Compound  Case  Functional  Remark  q(E_F = E_VBM), a-Si₃N₄ [e]  Equilibrium defect charge in the n-type limit, E_F = E_C of amorphous Si₃N₄ [e]
O interstitial near the SiO₂/Si₃N₄ interface  d = 3.0 Å from interface 1 into a-SiO₂, bonding: 2 Si (q = 0), 2 Si (q = -2)  HISS  one site in one model; shallow levels aren't counted; the defect moves or rebonds away from this site; its depth differs with its charge  0.00  -2